As$_2$CK$_2$ in C2/m, No. 12 / HSE06 / mean distance from K to its nearest neighbour 3.046 Å